[Boltzmann equation in r²SCAN] GaCdPS (Pca2_1, no. 29), temperature: 300: Tr(κL)/3 at 300 K from DFT (r2SCAN) and the Boltzmann transport equation = 10.67 W m⁻¹ K⁻¹, lattice thermal conductivity along the least conductive direction at 300 K (r2SCAN) = 9.00 W m⁻¹ K⁻¹, κL,max/κL,min at 300 K (r2SCAN, BTE) = 1.29, mean relative spectral width of the phonon modes at 300 K from Boltzmann transport theory at the r²SCAN level = 0.80 %, Wigner coherence term as a fraction of the total lattice thermal conductivity at 300 K (r2SCAN, Boltzmann transport) = 1.00 %
[r²SCAN] Hf2TcIr (Fm-3m): theoretical density = 15.66 g/cm^3, ΔE vs. competing phases = -88 meV/atom, cohesive energy of the solid = 7.45 eV per atom, Fermi-level density of states = 0.15 per eV per atom
[r²SCAN] Co4Fe3Si (R-3m, no. 166): width of the energy window where the principal components of Re ε differ in sign = 0.00 eV, CIELAB chroma C*ab = 1, CIE 1976 lightness (L*) = 77.8, colour coordinate a* = -1, colour coordinate b* = 0.0, minimum plasma frequency over polarization directions = 5.21 eV
[r²SCAN] Pb2Ga2S5 (Pna21): BTE-calculated LTC along the a axis at 300 K using r2SCAN = 0.74 W m⁻¹ K⁻¹, lattice thermal conductivity along the b axis at 300 K (BTE, r2SCAN) = 0.97 W m⁻¹ K⁻¹, κL,c(300 K) from DFT (r2SCAN) + phonon BTE = 1.08 W m⁻¹ K⁻¹, MFP below which phonons contribute 50% of κ_lat at 300 K (r²SCAN, BTE) = 28.4 nm, lattice contribution to the thermal conductivity at 300 K (directional average, single isotope per element, r2SCAN + BTE) = 0.94 W m⁻¹ K⁻¹, four-phonon contribution to the total scattering rate of heat-carrying phonons at 300 K (BTE, r2SCAN) = 12.3 %
[r²SCAN] Zn8Cu4Y (I4/mmm, no. 139): bulk modulus B = 111 GPa
[r²SCAN] In2Ba3N4 (Pnna, no. 52): BTE-calculated LTC along the a axis at 300 K using r2SCAN = 1.00 W m⁻¹ K⁻¹, lattice thermal conductivity along the b axis at 300 K (BTE, r2SCAN) = 1.44 W m⁻¹ K⁻¹, κL,c(300 K) from DFT (r2SCAN) + phonon BTE = 0.91 W m⁻¹ K⁻¹, MFP below which phonons contribute 50% of κ_lat at 300 K (r²SCAN, BTE) = 3.5 nm, lattice contribution to the thermal conductivity at 300 K (directional average, single isotope per element, r2SCAN + BTE) = 1.13 W m⁻¹ K⁻¹, four-phonon contribution to the total scattering rate of heat-carrying phonons at 300 K (BTE, r2SCAN) = 11.4 %
[r²SCAN] AlY3O (Pm-3m, no. 221): computed bandgap = 0.00 eV
[Boltzmann equation in r²SCAN+rVV10] MnBa2S3 (Pnma, no. 62): Wigner coherence term as a fraction of the total lattice thermal conductivity at 300 K (r2SCAN, Boltzmann transport) = 5.23 %, mean relative spectral width of the phonon modes at 300 K from Boltzmann transport theory at the r²SCAN level = 1.57 %
[HSE] olivine-type Mg2SiSe4: computed bandgap = 3.06 eV
[r²SCAN] IrEuNaH6 (F-43m, no. 216): modulus of elasticity in shear = 27 GPa, modulus of elasticity = 68 GPa
[Boltzmann equation in r²SCAN+rVV10] Ga2Mg2TeS4 (P-3m1, no. 164) (remark: without scattering by electrons; metallic, and in good metals electrons carry most of the heat; the lattice part leaves out scattering by electrons, so may be too high): κL,max/κL,min at 300 K (r2SCAN, BTE) = 7.38, lattice thermal conductivity along the least conductive direction at 300 K (BTE, r2SCAN) = 1.10 W m⁻¹ K⁻¹, mean lattice contribution to the thermal conductivity at 300 K in r2SCAN (r2SCAN+vdW for layered and chain materials) = 5.76 W m⁻¹ K⁻¹
[r²SCAN] Y3AlO6 (Pnnm), (011) surface: ionisation energy = 5.65 eV